| Formula | Symmetry | System | Method | Calculated bandgap [eV] |
|---|---|---|---|---|
| Ba2AlNbO6 | P4/mmm | - | hybrid DFT (HSE06) | 1.8 |
| NaAgCdGeSe$_4$ | #82 | [100] axis strained uniaxially by -0.5% | DFT (PBEsol) | 0.7 |